## orthorhombic Ge4Se3Te [No. 31], Sb on the Te site (SbTe), sublattice concentration 1/4
DFT (r2SCAN) results
lattice parameter a: 11.44 Å
b-axis lattice constant: 5.833 Å
lattice parameter c: 5.910 Å
average distance from the impurity site to the 6 nearest atoms: 2.909 Å
relative change in volume per atom: -0.653 %

## BaAgBiS3 [P21/m]
r2SCAN+D3(BJ)-ATM results
computed largest energy gap near the Fermi level: 1.439 eV
computed energy gap between occupied and unoccupied states: 1.439 eV

## monoclinic Cu2HgSnSe3Te [No. 8], neutral Sn-on-Hg antisite (SnHg), calculated in a cell of 32 atoms
r2SCAN+SOC results
electronic density of states near the Fermi level (within about 0.4 eV): 0.116 states/eV per atom

## monoclinic SrMoO4 (strontium molybdate(VI)) [No. 14]
DFT-PBEsol results
formation energy from the elements: -2.56 eV atom⁻¹
experiment: SrMoO4 (I41/a): formation enthalpy = -370 kcal/mol (298 K)

## rhombohedral GeHfO3 [No. 160]
SevenNet-0 (machine-learned potential) results
elastic stiffness constant C44: 39.09 GPa
νH: 0.321
longitudinal wave velocity of the polycrystalline aggregate: 4.935 km s⁻¹
transverse sound velocity vt of the polycrystalline aggregate: 2.535 km s⁻¹
Debye temperature from elastic constants: 348.4 K

## PdZn5 [Amm2]
DFT (r2SCAN) results
electronic density of states near the Fermi level (within about 0.4 eV): 0.246 states/eV per atom

## monoclinic WSi3C4 [No. 8], (010)-oriented surface, d_slab = 7.7 Å
DFT-PBEsol results
specific surface energy: 2.23 J/m^2

## Rb3K3Pd3SiC5 [P31m], middle pair
mBEEF results
computed largest energy gap near the Fermi level: 0.832 eV
computed energy gap between occupied and unoccupied states: 0.832 eV

## triclinic Bi6Se4S2Te3 [No. 2]
HSE06+D3 results
effective mass of electrons: 0.16 m_e

## orthorhombic KAs [No. 19], (001)-oriented surface, d_slab = 17.3 Å
DFT (r2SCAN) results
valence band maximum below the vacuum level: 1.97 eV

## tetragonal Sr2Cu4ZnSi3 [No. 115], neutral native Sr interstitial (Sr_i), supercell size: 30 atoms, reference: pure elements
SG4 results
remark: doubtful: it includes the strain energy of another functional's geometry
E_f: 3.73 eV

## rhombohedral Te4O9 [No. 148], Sb on the Te site (SbTe) (6-fold site), sublattice concentration 1/8
DFT (r2SCAN) results
largest single-site spin moment (m_max): 0.063 μB

## rhombohedral Ru3PtAl4 [No. 166], (11-20)-oriented surface, d_slab = 4.2 Å
DFT (r2SCAN) results
average nearest-neighbor distance ⟨dNN⟩: 2.548 Å
slab thickness between the outermost nuclei: 2.138 Å
shortest interatomic distance d_min: 2.542 Å

## orthorhombic CaNi2O5 [No. 63], Cu on the Ni site (CuNi), dopant: Cu, 25%
hybrid DFT (HSE06) results
remark: not the ground state; doubtful
total magnetization of the cell: 6.999 μB

## trigonal Ba2SH2 [No. 164]
DFT-PBEsol results
elastic stiffness constant C44: 21.86 GPa
νH: 0.271
longitudinal wave velocity of the polycrystalline aggregate: 3.952 km s⁻¹
transverse sound velocity vt of the polycrystalline aggregate: 2.215 km s⁻¹
Debye temperature from elastic constants: 251.2 K

## monoclinic Sn3Ge3Si4 [No. 8], P on the Ge site (PGe) (next to 1 Ge, 1 Si and 2 Sn), sublattice concentration 1/9
hybrid DFT (HSE06) results
remark: doubtful: it includes the strain energy of another functional's geometry
substitutional energy: 0.61 eV